Within DFT-HSE06, In3NiCu (P3m1, no. 156) (remark: doubtful: it includes the strain energy of another functional's geometry) is found to have a formation enthalpy of -0.2 eV atom⁻¹.
Within TM, Zn3Pt2Sr (P6/mmm, no. 191) is found to have a formation enthalpy of -0.5 eV atom⁻¹.
Within optB88-vdW, ordered In0.2Sc0.2Al0.6N (R3m, no. 160) (remark: doubtful: it includes the strain energy of another functional's geometry) is found to have a formation enthalpy of -1.4 eV atom⁻¹.
SnCuNi (I4/mmm, no. 139) was studied in DFT-PBEsol (remark: without LO-TO splitting), where its highest-frequency Γ mode without LO–TO splitting equals 236 1/cm.
MgGeN2 (P3m1, no. 156) was studied in AM05, where its elastic tensor component C33 equals 279.2 GPa, its elastic tensor component C44 equals 55.69 GPa, its Poisson's ratio (Voigt–Reuss–Hill average) equals 0.276, its polycrystalline longitudinal sound velocity equals 7.345 km/s, its polycrystalline shear wave velocity equals 4.089 km/s and its θD^el equals 592.4 K.
SnAg2BaS2Se2 (C2, no. 5) was studied in DFT-r2SCAN, where its directional harmonic mean hole mass ⟨1/mh*⟩⁻¹ equals 0.420 m_e.
Within r2SCAN+D3(BJ), Ti3S3Se2Te (R3, no. 146) is found to have a lattice parameter a of 6.064 Å, a c-axis lattice parameter of 18.22 Å, a D_calc of 4.509 g/cm^3, an average nearest-neighbor distance ⟨dNN⟩ of 2.474 Å, a shortest Ti–neighbor distance in the first coordination shell of 2.395 Å and a longest Ti bond length in the first coordination shell of 2.769 Å.
GeSiCSn (P3m1) (at 10 GPa) was studied in DFT-r2SCAN, where its cell volume per atom equals 17 Å³ per atom.